DFT results

Calculations on Y2PdSi3 in P6/mmm with r²SCAN yield a cell volume per atom of 19.5 Å^3/atom.

Calculations on lithium manganese tin sulfide (LiMnSnS4) in Imma with r²SCAN yield a cell volume per atom of 20.2 Å^3/atom.

Calculations on Y3MnB7 in Cmcm with r²SCAN yield a bulk elastic modulus of 164 GPa.

With r2SCAN + spin-orbit coupling, we obtain for C30H40S2 in P-1 a band gap Eg including spin-orbit coupling (r2SCAN) of 2.89 eV.